At the r2SCAN+rVV10 level, β-hafnium nitride bromide shows a mass density of 8.23 g/cm³, an energy above the convex hull of competing phases of -157 meV atom⁻¹ and a cohesive energy per atom of 6.27 eV atom⁻¹.
According to r²SCAN, columbite-type stannic oxide has a mass density of 7.03 g/cm³, an energy above the convex hull of competing phases of 17 meV atom⁻¹ and a cohesive energy per atom of 4.83 eV atom⁻¹. When SnO2 (P42/mnm) is measured, the density is 6.99 g/cm³. When SnO2 (tetragonal, P42/mnm) is measured, the cohesive energy is 4.77 eV per atom (atomization enthalpy at 298 K, thermochemical cycle).
At the r2SCAN+rVV10 level, SrZn2Sb2 (P-3m1) shows a mass density of 5.73 g/cm³, an energy above the convex hull of competing phases of -34 meV atom⁻¹, a cohesive energy per atom of 2.77 eV atom⁻¹ and a density of states at the Fermi energy of 0.01 per eV per atom.
According to r²SCAN, orthorhombic LaScO3 (Pnma) has a mass density of 5.78 g/cm³, an energy above the convex hull of competing phases of -63 meV atom⁻¹ and a cohesive energy per atom of 7.13 eV atom⁻¹. In the lab, LaScO3 (Pnma) shows a density of 5.786 g/cm³ (perovskite, from unit-cell volume).